First-principles data

Calculations on MoN (space group P63/mmc, no. 194) with DFT-r2SCAN yield a compliances at 0 K (S11 + S12) of 1.42 1/TPa, a compliances at 0 K (S13) of -0.40 1/TPa and a compliances at 0 K (S33) of 1.55 1/TPa.
Calculations on CoGa3 (space group P42/mnm, no. 136) with DFT-r2SCAN (remark: without LO-TO splitting) yield a highest zone-center phonon of 327 cm-1.